Task: estimate the DFT (PBEsol) result for InSb$_4$AlN$_6$ [P3m1, trigonal] (keeping the InGa$_4$AlN$_6$ lattice).
Answer: nearest-neighbor distance averaged over all atoms 1.942 angstrom and Sb-site bond length averaged over the 4 nearest neighbours 2.157 angstrom

Q: What does DFT (PBE) give for marcasite FeS$_2$ (+1.6% [001] uniaxial strain, lateral dimensions fixed)?
A: The nearest-neighbor distance averaged over all atoms is 2.231 angstrom, the shortest S–neighbor distance in the first coordination shell is 2.231 angstrom and the longest S bond length in the first coordination shell is 2.271 angstrom.

Task: estimate the DFT (PBEsol) result for L12 Rh$_3$V (+2.4% [001] uniaxial strain, lateral dimensions fixed).
Answer: nearest-neighbor distance averaged over all atoms 2.662 angstrom, shortest V–neighbor distance in the first coordination shell 2.662 angstrom and longest V bond length in the first coordination shell 2.695 angstrom

Task: estimate the PBE+D3(BJ) result for HfSn3S7Se [P3m1] (on the lattice of TiSn3S7Se).
Answer: nearest-neighbor distance averaged over all atoms 2.567 angstrom and Hf-site bond length averaged over the 6 nearest neighbours 2.591 angstrom

Task: estimate the DFT (PBE) result for a nanosheet of InSbSeTe$_2$ (keeping the BiSbSeTe$_2$ lattice).
Answer: nearest-neighbor distance averaged over all atoms 2.872 angstrom, vertical height h between the lowest and highest atoms 6.807 angstrom and In-site bond length averaged over the 6 nearest neighbours 2.942 angstrom

Task: estimate the DFT (PBE) result for Mo$_2$Ta [Fmmm, orthorhombic] (keeping the WMo$_2$ lattice).
Answer: nearest-neighbor distance averaged over all atoms 2.708 angstrom and Ta-site bond length averaged over the 8 nearest neighbours 2.760 angstrom

Task: estimate the DFT (PBE) result for PdCo [P3m1, trigonal] (+2.4% [0001] uniaxial strain, lateral dimensions fixed).
Answer: nearest-neighbor distance averaged over all atoms 2.594 angstrom, shortest Co–neighbor distance in the first coordination shell 2.454 angstrom and longest Co bond length in the first coordination shell 2.704 angstrom

Q: What does DFT (PBEsol) give for SnCdO$_3$ [C2/m, monoclinic] (ε$_{biax}$ = +2.4% in the (100) plane, all other strains zero)?
A: The nearest-neighbor distance averaged over all atoms is 2.070 angstrom, the shortest O–neighbor distance in the first coordination shell is 2.013 angstrom and the longest O bond length in the first coordination shell is 2.277 angstrom.

Q: What does rev-vdW-DF2 give for WMo3S8 [P-6m2] (on the lattice of WMo3Se8)?
A: The nearest-neighbor distance averaged over all atoms is 2.446 angstrom and the S-site bond length averaged over the 3 nearest neighbours is 2.446 angstrom.

Task: estimate the DFT (PBE) result for InNi$_2$Sb [Pmn2$_1$, orthorhombic] (+1.5% [010] uniaxial strain, lateral dimensions fixed).
Answer: nearest-neighbor distance averaged over all atoms 2.586 angstrom, shortest Ni–neighbor distance in the first coordination shell 2.520 angstrom and longest Ni bond length in the first coordination shell 2.980 angstrom

Q: What does DFT (PBEsol) give for delta-MoN [P63mc] (+3.6% uniaxial strain along [0001], other dimensions held)?
A: The nearest-neighbor distance averaged over all atoms is 2.153 angstrom, the shortest N–neighbor distance in the first coordination shell is 2.131 angstrom and the longest N bond length in the first coordination shell is 2.261 angstrom.

Task: estimate the DFT (PBEsol) result for WRu3 [Pm-3m] (on the lattice of NbRu3).
Answer: nearest-neighbor distance averaged over all atoms 2.722 angstrom and W-site bond length averaged over the 12 nearest neighbours 2.722 angstrom

Q: What does DFT (PBEsol) give for CuBiSeO [P4/nmm, tetragonal] (ε$_{biax}$ = -3% in the (110) plane, all other strains zero)?
A: The nearest-neighbor distance averaged over all atoms is 2.374 angstrom, the shortest Se–neighbor distance in the first coordination shell is 2.450 angstrom and the longest Se bond length in the first coordination shell is 2.450 angstrom.

Task: estimate the DFT (PBEsol) result for NaIO$_2$F$_2$ [Cmcm, orthorhombic] ((010)-plane biaxial strain: +2.4%) (remark: doubtful).
Answer: nearest-neighbor distance averaged over all atoms 1.970 angstrom, shortest Na–neighbor distance in the first coordination shell 2.326 angstrom and longest Na bond length in the first coordination shell 2.426 angstrom

Q: What does DFT (PBE) give for a sheet of MnCl3 (on the lattice of TiCl3)?
A: The nearest-neighbor distance averaged over all atoms is 2.378 angstrom, the vertical height h between the lowest and highest atoms is 2.740 angstrom and the Mn-site bond length averaged over the 6 nearest neighbours is 2.378 angstrom.

Q: What does DFT (PBE) give for SnTe [Pmmn, orthorhombic] (keeping the GeTe lattice)?
A: The nearest-neighbor distance averaged over all atoms is 3.023 angstrom and the Sn-site bond length averaged over the 6 nearest neighbours is 3.026 angstrom.